Simulation summary

intermetallic LiSc2AlSn2 (space group Immm) was studied in DFT (r2SCAN), where its modulus of rigidity equals 41 GPa and its Young's modulus (Y) equals 102 GPa.

Within DFT (r2SCAN), sodium calcium copper phosphide (NaCaCu2P2) (space group P6_3/mmc) is found to have a modulus of rigidity of 34 GPa and a Young's modulus (Y) of 85 GPa.

MgSnO3 (space group R3c) was studied in DFT-PBE, where its modulus of rigidity equals 86 GPa and its Young's modulus (Y) equals 217 GPa.

intermetallic LaRh2Be2 (space group I4/mmm) (NM calculation) was studied in DFT (r2SCAN), where its modulus of rigidity equals 46 GPa and its Young's modulus (Y) equals 114 GPa.

Within r2SCAN+rVV10, CsBaBi (space group F-43m) is found to have a modulus of rigidity of 5 GPa and a Young's modulus (Y) of 13.6 GPa.

Ni6Al3Si (space group R3m) was studied in DFT (r2SCAN), where its modulus of rigidity equals 53 GPa and its Young's modulus (Y) equals 145 GPa.

K2N2O8Ti5 (space group C2/m) was studied in r2SCAN+rVV10, where its modulus of rigidity equals 52.8 GPa and its Young's modulus (Y) equals 133 GPa.

B2MoSiZr4 (space group I4/mcm) was studied in DFT (r2SCAN), where its modulus of rigidity equals 84 GPa and its Young's modulus (Y) equals 213 GPa.

ZrMnIr2 (space group P4/mmm) was studied in DFT (r2SCAN), where its modulus of rigidity equals 94 GPa and its Young's modulus (Y) equals 247 GPa.

Hg2WO4 (space group C2/c) was studied in r2SCAN+rVV10, where its modulus of rigidity equals 20 GPa and its Young's modulus (Y) equals 56 GPa.

Within r2SCAN+rVV10, AsF6K (space group R-3) is found to have a modulus of rigidity of 15 GPa and a Young's modulus (Y) of 37 GPa.

magnesium cobalt silicide (MgCoSi) (space group P4_122) (NM calculation) was studied in DFT (r2SCAN), where its modulus of rigidity equals 59 GPa and its Young's modulus (Y) equals 153 GPa.

NaCaAs (space group Pnma) was studied in r2SCAN+rVV10, where its modulus of rigidity equals 15 GPa and its Young's modulus (Y) equals 37 GPa.

Within DFT (r2SCAN), strontium calcium gold silicide (SrCaAu2Si2) (space group P-3m1) is found to have a modulus of rigidity of 34 GPa and a Young's modulus (Y) of 88 GPa.

Cl2F2Th (space group C2/m) was studied in r2SCAN+rVV10, where its modulus of rigidity equals 25 GPa and its Young's modulus (Y) equals 64 GPa.

Within r2SCAN+rVV10, magnesium cadmium antimonide (Mg2CdSb2) (space group Cm) is found to have a modulus of rigidity of 15 GPa and a Young's modulus (Y) of 39 GPa.